Simulation summary

CH3CH(CH3)NCC* → CH3CH(CH3)N* + C2* on Co/Si-terminated CoSi2(110) was studied in r²SCAN+rVV10//rev-vdW-DF2 (remark: the same calculation in rev-vdW-DF2 missed its lab check), where its activation energy from the adsorbed reactant equals 0.56 eV.
Within r²SCAN+rVV10//rev-vdW-DF2, the step SiH2Cl2* → SiH2Cl* + Cl* on Si-precovered CsCl-type RuSi(110) (Ru/Si termination, 14.4 Si nm⁻²) (cell cross-section 0.97 nm^2) (remark: the same calculation in rev-vdW-DF2 missed its lab check on clean surfaces' barriers) is found to have an activation energy from the adsorbed reactant of 1.02 eV and a transition-state energy referenced to the vapor-phase reactant of 0.64 eV.
Within optB88-vdW//rev-vdW-DF2, the reaction cyclo[CH2CH2CHCHCH2CHCHCH]* → cyclo[CH2CH2CHCHCHCHCHCH]* + H* on Al/Cu-terminated η2-CuAl(001) (axes b < c < a) (remark: the same calculation in rev-vdW-DF2 missed its lab check) is found to have an activation energy from the adsorbed reactant of 0.97 eV.
*CH3C → *CH2C + *H on the Al/Ru-terminated RuAl(110) facet was studied in r²SCAN+rVV10//rev-vdW-DF2 (remark: the same calculation in rev-vdW-DF2 missed its lab check; the slab's lower magnetic state isn't used), where its activation energy from the adsorbed reactant equals 0.62 eV.
Within optB88-vdW//rev-vdW-DF2, the reaction Cu(P(CH3)3)(Cp)* → Cu(Cp)* + P(CH3)3* on Al-terminated θ-CuAl2(001) precovered with 6.6 CH3 per nm² (cell cross-section 1.83 nm^2) (remark: the same calculation in rev-vdW-DF2 missed its lab check on clean surfaces' barriers; the surface itself rearranges; the layer rearranges into a higher form than its reference, and a lower one may exist) is found to have an activation energy from the adsorbed reactant of 0.81 eV and a transition-state energy referenced to the vapor-phase reactant of -0.07 eV.
the reaction N2* → 2 N* on Al-terminated D023-ZrAl3(110) was studied in optB88-vdW//rev-vdW-DF2 (remark: the same calculation in rev-vdW-DF2 missed its lab check), where its activation energy from the adsorbed reactant equals 0.23 eV and its transition-state energy referenced to the vapor-phase reactant equals -0.57 eV.
Within RPBE//rev-vdW-DF2, NbI5* → NbI4* + I* on the Si-terminated NbSi2(10-12) surface with 3.3 N(CH3)2/nm² preadsorbed (cell cross-section 1.53 nm^2) (remark: the barrier may be too high, as the path starts above the reactants' lowest state; the saddle has no imaginary mode on a rigid slab; the surface itself rearranges; the layer rearranges into a higher form than its reference, and a lower one may exist; the search may have missed a lower arrangement of the layer; the reactant is unbound in this method, so this means little) is found to have an activation energy from the adsorbed reactant of 0.80 eV.
Within optB88-vdW//rev-vdW-DF2, the surface reaction N2H4* → NH2NH* + H* over Ru(0001) at a chd coverage of 1.3 per nm² (1.59 nm² cell, chd: 1,3-cyclohexadiene) (remark: the same calculation in rev-vdW-DF2 missed its lab check on clean surfaces' barriers; the search may have missed a lower arrangement of the layer) is found to have an activation energy from the adsorbed reactant of 0.80 eV and a reverse E_a relative to isolated adsorbed products of 1.56 eV.
CH3CCH* dissociation to CH2CCH* + H* at the (100) surface of rhodium was studied in RPBE//rev-vdW-DF2, where its activation energy from the adsorbed reactant equals 0.72 eV and its transition-state energy referenced to the vapor-phase reactant equals -1.59 eV.
Within optB88-vdW//rev-vdW-DF2, the reaction H2* → 2 H* on Si-terminated C54-TiSi2(111) precovered with 17.6 H per nm² (cell cross-section 1.36 nm^2) (remark: the same calculation in rev-vdW-DF2 missed its lab check on clean surfaces' barriers; the surface itself rearranges; the layer has a lower arrangement that the search missed; the barrier may be too high, as the path starts above the reactants' lowest state; the layer rearranges into a higher form than its reference, and a lower one may exist; the search may have missed a lower arrangement of the layer; may include a further rebuilding of the surface; DFT didn't follow the whole path) is found to have an activation energy from the adsorbed reactant of 0.61 eV and a reverse E_a relative to isolated adsorbed products of 0.96 eV.
the reaction cyclo[C(CH3)CH2CH2CHCH]* → MeCpH* + H* on Ir(100) (MeCpH: 1-methylcyclopentadiene) was studied in RPBE//rev-vdW-DF2, where its activation energy from the adsorbed reactant equals 0.19 eV.
Within optB88-vdW//rev-vdW-DF2, the elementary step CH3CH2I* → CH2CH2I* + H* on F-covered Mo(110) with 10.7 preadsorbed F atoms per nm² (cell cross-section 1.12 nm^2) (remark: the same calculation in rev-vdW-DF2 missed its lab check on clean surfaces' barriers; the layer has a lower arrangement that the search missed; the barrier may be too high, as the path starts above the reactants' lowest state; the layer rearranges into a higher form than its reference, and a lower one may exist) is found to have an activation energy from the adsorbed reactant of 1.05 eV.